DFT results

Crystal	Symmetry	System	Theory	Remark	Result
InNb2C MAX phase	-	-	LAK	-	density of states N(E) averaged over approximately E_F ± 0.2 eV 0.443 states/eV per atom
Bi4Cd4CaSr	P2/m	+1.5% isotropic strain within the (001) plane	PBE+D3(BJ)	doubtful: the average over energy may be far from the value at the Fermi level itself, and can even change the other way	density of states N(E) averaged over approximately E_F ± 0.2 eV 0.047 states/eV per atom
NbTaCN	Pmm2	+2% uniaxial strain parallel to [010]	SCAN	-	density of states N(E) averaged over approximately E_F ± 0.2 eV 0.520 states/eV per atom; E(ε) − E(0) 10.76 meV/atom; uniaxial stress (tension positive) 14.90 GPa
CoAgCu2	C2/m	+2% biaxial strain in the (001) plane	DFT (PBE)	-	density of states N(E) averaged over approximately E_F ± 0.2 eV 0.885 states/eV per atom; average Fermi velocity 2.850 10⁵ m/s; spin polarization ratio near the Fermi energy -63.07 %; largest local spin magnetic moment μ_spin 1.605 μ_B; E(ε) − E(0) 4.405 meV/atom; average in-plane normal stress (+ tensile, − compressive) 2.773 GPa
PdRuCu6N2	P4/mmm	-	DFT-LDA	-	density of states N(E) averaged over approximately E_F ± 0.2 eV 0.565 states/eV per atom; spin polarization ratio near the Fermi energy -53.07 %; largest local spin magnetic moment μ_spin 1.136 μ_B
PbAg2	Fm-3m	in the unit cell of Mg2Pb	DFT-LDA	-	density of states N(E) averaged over approximately E_F ± 0.2 eV 0.423 states/eV per atom; average Fermi velocity 9.633 10⁵ m/s
TaTiCSi	R3m	-	WC	-	density of states N(E) averaged over approximately E_F ± 0.2 eV 0.607 states/eV per atom; average Fermi velocity 4.283 10⁵ m/s
GaInNSb	R3m	-	r²SCAN+D3(BJ)	-	density of states N(E) averaged over approximately E_F ± 0.2 eV 0.186 states/eV per atom
Mn3WP2As2	Pm	+1.2% biaxial strain in the (001) plane	DFT-LDA	-	density of states N(E) averaged over approximately E_F ± 0.2 eV 0.658 states/eV per atom; spin polarization ratio near the Fermi energy -11.02 %; largest local spin magnetic moment μ_spin 1.851 μ_B
Sn2Ag5Zr	Pmm2	+1% isotropic strain within the (100) plane	DFT (r2SCAN)	-	density of states N(E) averaged over approximately E_F ± 0.2 eV 0.416 states/eV per atom; E(ε) − E(0) 1.497 meV/atom; average in-plane normal stress (+ tensile, − compressive) 1.273 GPa
PtPdTe2	Pmmm	+3% [001] uniaxial strain, lateral dimensions fixed	WC	-	density of states N(E) averaged over approximately E_F ± 0.2 eV 0.257 states/eV per atom; average Fermi velocity 4.391 10⁵ m/s
IrGa2	P4/mmm	in the unit cell of Ga2Cu	rSCAN	-	density of states N(E) averaged over approximately E_F ± 0.2 eV 0.355 states/eV per atom; average Fermi velocity 8.428 10⁵ m/s